compound & symmetry & theory & K$_{0}$ [GPa] \\
\hline
Ba$_{10}$LaSr & I4/mmm, No. 139 & MACE-MPA-0 (machine-learned potential) & 13 \\
ordered Hg$_{0.8}$Zn$_{0.2}$S & I$\bar{4}$m2, No. 119 & SevenNet-0 (machine-learned potential) & 51 \\
As$_{5}$In$_{6}$P & P$\bar{4}$m2, No. 115 & GGA-PBEsol & 57 \\
B$_{3}$KS$_{5}$ & P1, No. 1 & BEEF-vdW & 25 \\
BaTl2Se4 & Cccm & PET-OMat-S (machine-learned potential) & 22 \\
As$_{2}$Cu$_{2}$PbSr & P$\bar{3}$m1, No. 164 & HSE06 & 64 \\
ordered Cd$_{0.5}$Zn$_{0.5}$Sn$_{0.5}$Ge$_{0.5}$Se$_{2}$ & Pm, No. 6 & GGA-PBEsol & 31 \\
ScZr$_{2}$ & I4/mmm, No. 139 & GGA-PBEsol & 79 \\
ZrMoSi & Pnma & PET-OMAD-S (machine-learned potential) & 170 \\
AgScZr$_{2}$ & P4mm, No. 99 & GGA-PBEsol & 91 \\
Ba2PtZnN & P4/mmm & SevenNet-l3i5 (machine-learned potential) & 53 \\
In$_{5}$NP$_{4}$ & I$\bar{4}$, No. 82 & GGA-PBEsol & 76 \\
Mo$_{3}$S$_{4}$Se$_{4}$Ta & P3m1, No. 156 & rVV10 & 53 \\
Al$_{3}$Co$_{2}$Ti & P4/mmm, No. 123 & GGA-PBEsol & 159 \\
LaAuGa2 & R-3m & PET-MAD-S 1.6 (machine-learned potential) & 78 \\
GeMoN$_{4}$Na$_{2}$ & I$\bar{4}$, No. 82 & GGA-PBEsol & 76 \\